DFT results

Task: estimate the r²SCAN on r²SCAN+rVV10 geometries result for a freestanding (001)-oriented Hf0.5Zr0.5O2 thin film 4 cation layers thick, cut from the ferroelectric orthorhombic Pca2_1 phase (H2O coverage of 2 per 26 Å² on each side, polar axis along [001], Hf and Zr on alternating planes, faces identified by the as-cut polarization) (remark: the same calculation in r2SCAN+rVV10 missed its lab check; the film left that phase as it relaxed, and what it became depends on the search; rough, as the bare film leaves this phase).
Answer: ΔE_ads per H2O vs. the bare slab (exothermic if negative) -1.410 eV

Q: What does r²SCAN give for P on Si's site next to a vacancy of Si in alpha-quartz SiO2 (P3221) (charge -3, C1 symmetry, local vibrational mode: the 2nd highest of 2 found about its light atoms, mainly a stretch of O-P, in a phonon gap) (remark: further local modes may be missing)?
A: The normalized kinetic energy distribution (KED) weight in the mode for a neighboring O atom 1.59 Å away from the defect's P is 0.60, the fraction of the mode's kinetic energy localized on the defect's P atom is 0.13, the kinetic energy fraction of the mode localized on a Si atom near the defect is 0.07 and the normalized kinetic energy distribution (KED) weight in the mode for a neighboring O atom 1.57 Å away from the defect's P is 0.06.

Task: estimate the DD-PBE0 result for low-density a-InGaZnO4 containing one V_O, ρ = 5.24 g cm⁻³ (N = 168 atoms, sample 4, EF − E_CBM = 0, with respect to ½O2) (remark: a learned potential made the glass; not checked against measurements).
Answer: defect formation energy at the lowest-energy site, q = +2 3.30 eV and defect formation energy at the lowest-energy site, q = 0 2.68 eV

Q: What does rev-vdW-DF2//r²SCAN+rVV10 give for the removal of one surface atom as TiF4(g) on initially bare rutile TiO2(110), after adsorbing 5.2 HF per nm² (1.15 nm² cell) (remark: not checked against measurements; a rebuilt layer, which a real surface needn't reach; an upper bound; sensitive to the slab's thickness)?
A: The lowest-energy removal cost among the sites examined, any ligands taken off the surface is 4.65 eV.

Q: What does HSE06 ΔSCF on r²SCAN+rVV10 geometries give for an F atom (in a molecule with no bond to the surface; bonded to H; accepting 2 H bonds from O, donating an H bond to O) of intact adsorbed HF on amorphous Al2O3 with a surface OH density of 7.2 nm⁻² (surface concentration Γ = 0.90 nm⁻²) (remark: not checked against measurements; one small patch, and a learned potential made the glass; the surface is metastable, as it has a lower form; at best metastable, as a reacted form is lower)?
A: The F 1s binding energy minus that of F bonded to H in gaseous HF is -4.00 eV.

Task: estimate the LAK on r²SCAN geometries result for a Zn atom (bonded to 3 O and 1 H; to 4 O without the defect; 1.73 Å from the defect) at an O vacancy holding one H (charge -1; as H on metal; the missing O was bonded to 1 Ga and 3 Zn; nearest metals Ga at 1.5 Å, Zn at 1.7 Å, Zn at 1.8 Å, Zn at 2.0 Å and Ga at 3.3 Å) in amorphous ternary oxide containing gallium and zinc in a mole ratio of 1 to 1 (remark: such values missed their lab check; a learned potential made the glass; metals trap two of the electrons, and in HSE06 such forms are almost never as stable as charge +1).
Answer: ⁶⁷Zn C_Q -11.1 MHz

Task: estimate the optB88-vdW//rev-vdW-DF2 result for a (211)-oriented surface of CuAl2 (copper dialuminide) (I4/mcm) (outer planes as cut: Al/Cu/Cu/Al at depths of 0.0/0.2/1.4/1.6 Å, axes: 6.0 × 6.0 × 4.9 Å) (remark: not checked against measurements; the surface reconstructs far from this termination).
Answer: γ_surf (at mid-range chemical potentials) 1.58 J m⁻²

Q: What does rev-vdW-DF2//r²SCAN+rVV10 give for AlHMe2 adsorbed on Si0.5Ge0.5(100)-(2×1), with one H on each dimer atom (intact molecule, surface coverage 0.82 nm^-2) (remark: not checked against measurements; one random arrangement of the alloy; counts from the monomer, though the vapour can be largely dimers)?
A: The adsorption energy (negative if bound) is -0.65 eV.

Q: What does r²SCAN ΔSCF give for an interstitial H atom (H(i)) in bixbyite scandium sesquioxide (charge +1, atom: Sc with 6 O at 2.01 to 2.43 Å, 3.4 Å from the defect) (remark: such values missed their lab check, which had only other elements)?
A: The Sc 2p core-level shift relative to the same site in the perfect crystal is 0.45 eV, the Sc 2p XPS chemical shift vs. the mean of all scandium sites in the defect-free crystal is 0.43 eV, the initial-state component of the scandium 2p XPS chemical shift, referenced to the same crystallographic site in the defect-free host is 0.45 eV and the final-state contribution to the Sc 2p core-level shift relative to the same site in the perfect crystal is 0.00 eV.

Task: estimate the LDA on r²SCAN+rVV10 geometries result for an MFM capacitor at V = 0 (film: Pca21 Hf0.5Zr0.5O2 (111), both electrodes: Ru (0001)) (6 cation planes thick, ordered alloy, hcp Ru strained to fit the film, abrupt single-domain model, polarization counted from cubic fluorite, with La in place of all the outermost cations and 1/2 O removed for each outermost cation at its top interface, at the bottom electrode) (remark: the same calculation in r2SCAN+rVV10 missed its lab check; includes any change in the interface's bonding).
Answer: n-type Schottky barrier for P away from the electrode relative to P toward it -0.19 eV

Q: What does r²SCAN give for an O atom (bonded to 1 In and 3 Ga; 3.75 Å from the defect) at an O vacancy (charge +2; the missing O was bonded to 1 In and 2 Ga; nearest metals Ga at 2.1 Å, In at 2.1 Å, Ga at 2.2 Å, Ga at 2.6 Å and Ga at 3.4 Å) in amorphous In-Ga oxide (In:Ga = 1:2) (remark: not checked against measurements; a learned potential made the glass; includes a lasting rearrangement of the glass; without the cell's charged background, about 0.2 eV higher per unit of positive charge; with the core hole its sign may differ)?
A: The initial-state O 1s core-level shift (CLS) from the mean O binding energy in the defect-free film is 0.29 eV and the O 1s binding energy shift in the initial-state approximation, relative to the same atom without the defect is 0.37 eV.

Task: estimate the PBE0-D3(BJ) result for gaseous InEt2(hmds) (hmds: bis(trimethylsilyl)amido).
Answer: In-C bond length (central atom to ligand) 2.160 Å, In-N bond length (central atom to ligand) 2.107 Å, intrinsic atomic orbital (IAO) charge of the central In atom 1.00 e and Bader partial charge on the In centre 1.34 e

Q: What does r²SCAN+rVV10 give for tetrakis(dimethylamido)hafnium adsorbed on a full inhibitor layer of trimethoxy(propyl)silane (bound by Si(nPr)(OMe)3 → SiC5H13O2* + CH3O*; 1.3 per nm²), less one molecule per cell, on bare C54-TiSi2(001) (1.57 nm² cell) (remark: not checked against measurements; the slab has a lower form)?
A: The molecular ΔE_ads (negative for binding) is -3.47 eV.

Q: What does ωB97M-V/SMD//B3LYP-D4 give for the wet-etch step in which aqueous OH⁻ breaks the Ge-Si bond of the SiGe cluster model GeH(GeH3)2-SiH3 (extra explicit H2O: 3, etchant: 1 mol/L, pathway: direct, no adduct) (remark: this method missed its lab check; no saddle was found, so a constrained structure stands in for it)?
A: The electronic energy of the first transition state relative to the separated reactants (Ge-O forms and Ge-Si breaks) is 56.3 kJ/mol.

Q: What does RPBE//r²SCAN+rVV10 give for the removal of one surface atom as SiH2(g) on initially bare Si(111), with adatoms and rest atoms (2×2), after adsorbing 2.6 H per nm² (1.53 nm² cell) (remark: not checked against measurements; a rebuilt layer, which a real surface needn't reach; an upper bound)?
A: The lowest-energy removal cost among the sites examined, any ligands taken off the surface is 4.81 eV.

Task: estimate the r²SCAN ΔSCF on r²SCAN+rVV10 geometries result for a C atom (bonded to 3 H and C) of intact adsorbed Pt(MeCp)Me3 on clean Ru(0001) (surface concentration Γ = 0.99 nm⁻²) (remark: not checked against measurements; partly dissociated, with a bond stretched by over 18%; at best metastable, as a reacted form is lower).
Answer: core-level C 1s binding-energy shift (relative to C bonded to 3 H and C in gaseous Pt(MeCp)Me3, after adding the adsorbate-free surface's work function) -0.76 eV, initial-state part of the C 1s shift (relative to C bonded to 3 H and C in gaseous Pt(MeCp)Me3, after adding the adsorbate-free surface's work function) 1.23 eV and final-state (screening) part of the C 1s shift (relative to C bonded to 3 H and C in gaseous Pt(MeCp)Me3, after adding the adsorbate-free surface's work function) -1.99 eV

Task: estimate the RPBE//rev-vdW-DF2 result for the reaction Al(CH3)3* → Al(CH3)2* + CH3* on Mo(110) precovered with 7.1 CH3 per nm² (1.12 nm² cell) (remark: the layer rearranges into a higher form than its reference, and a lower one may exist; getting through the layer probably has a higher barrier).
Answer: transition-state energy referenced to the vapor-phase reactant 2.20 eV

Task: estimate the HSE06 on r²SCAN geometries result for an O atom (bonded to 3 Ga at 1.84 to 1.88 Å) (the higher in coupling of 2 such) in amorphous ternary oxide containing gallium and zinc in a mole ratio of 5 to 1 (defect-free, melt-quenched sample 1) (remark: such values missed their lab check; a learned potential made the glass).
Answer: ¹⁷O quadrupole coupling C_Q (eQV_zz/h) 6.50 MHz

Q: What does DD-r²SCAN give for a P atom occupying an O lattice site (PO) in monoclinic hafnium(IV) oxide (3-fold Hf-coordinated O site, mean distance 2.08 Å, total magnetic moment 1 μB for q = +6 and 0 μB for q = +5, metastable configuration for q = +5) (remark: it has rearranged away from the named sites; one charge is never the lowest (negative U); an unsure charge correction; the host also self-traps holes; such values missed their lab check)?
A: The E_abs for hole photoemission to the valence band from q = +6 (vertical) is 4.18 eV.

Task: estimate the RPBE on r²SCAN geometries result for slip along [100] on the (010) plane of NbP (niobium monophosphide) (I41md) (glide plane in the 1.67 Å interlayer gap) (remark: not checked against measurements).
Answer: unstable stacking energy, atoms relaxed only perpendicular to the fault plane 2336 mJ/m²

Task: estimate the TASK on r²SCAN geometries result for 4H-SiC (P63mc) with a substitutional P concentration of 1.0×10²¹/cm³ (2.08% of C lattice sites) (charge-neutral periodic doping, hexagonal site bonded to 4 silicon atoms, cell fixed to the undoped r2SCAN lattice, dopant site symmetry 3m, no spin-orbit interaction) (remark: not checked against measurements; another form is close in energy, and other methods may prefer it).
Answer: Fermi level position above the CBM 0.358 eV

Task: estimate the HSE06 result for oxygen-vacancy–sulfur complex near the interface of an amorphous HfO2 film on amorphous In2O3 (d_int = 0.6 Å (in a-In2O3, from interface #1)) (remark: one site in one model; a metastable level; the glass itself may hold the carrier; includes a wider rearrangement of the stack; this method missed its lab check).
Answer: (+3/+2) charge transition level above the VBM of amorphous In2O3 0.64 eV and (+1/0) charge transition level above the VBM of amorphous In2O3 1.12 eV

Q: What does PBE0-D3(BJ)//ωB97X-D3(BJ) give for the gas-phase electron-impact dissociative ionization MoF5(NH2) + e⁻ → F⁺ + MoF4(NH2) + 2e⁻ (remark: not checked against measurements)?
A: The thermochemical threshold Eth(0 K) is 20.53 eV.

Q: What does PBE0-D3(BJ)//ωB97X-D3(BJ) give for the gas-phase reaction MoCl5 + cyclo[OSiH2OSiH2] → Mo(OSiH2OSiH2Cl)Cl4 (second reactant: a molecular model of a siloxane ring of two Si; surface modeled: silica) (remark: not checked against measurements)?
A: The activation enthalpy ΔH‡ at 298 K for the doublet pathway from isolated reactants is -43.7 kJ/mol.